Computed values

Crystal, Space group, Method, Real permittivity ε′ at 633 nm, "Optical dielectric constant (imaginary part, 633 nm)"
Al6Zn2Ca, "P4/mmm, #123", r2SCAN, -27, 40
AuPt2Zr, "I-4m2, #119", r2SCAN, 22, 17
CuPt2Ba, "R-3m, #166", r2SCAN, -0.51, 8.7
Ga4InPt3Ba2, "P-4m2, #115", r2SCAN, -5.7, 16
Ba2SbSe3, "Immm, #71", r²SCAN+rVV10, 4.0, 2.4
RuCoP, "P4/nmm, #129", r2SCAN, 9.6, 35
Sc2LaSe4, "Cmcm, #63", r2SCAN, 6.2, 0.77
Mg2ZrNbN4, P2/m, r2SCAN, 4.6, 0.38
CuPdSb4, "P2_1/c, #14", r2SCAN, -7.4, 32
Zn4PtZr5, "P4/mmm, #123", r2SCAN, 1.6, 24
ZnTi2Hf, "P4/mmm, #123", r2SCAN, -4.3, 24
Sc4Rh3Au, P4/mmm, r2SCAN, -5.9, 8.2
Ga3Pt, "Cmcm, #63", r2SCAN, 2.5, 31
ZnRhY, "Pnma, #62", r2SCAN, -2.1, 24
CaAgGe, Imm2, r2SCAN, 19, 17
Ga3Zn4Y, "P4/mmm, #123", r2SCAN, 7.2, 20
InCuZr4C2, "P-6m2, #187", r2SCAN, 1.7, 13
In8Cu, "I4/mmm, #139", r2SCAN, -42, 15
PdPt12Cu3, P4/mmm, r2SCAN, -21, 22
Au6PdMg, "P-6m2, #187", r2SCAN, -11, 11
Zr5Bi, P-62m, r2SCAN, -2.2, 30
ordered W0.8Mo0.2Cr, "P4/mmm, #123", r2SCAN, 7.5, 30
AuSmAs2, "Cmce, #64", r2SCAN, 10, 20
AlAg2Sc3, "Cmmm, #65", r2SCAN, -2.5, 15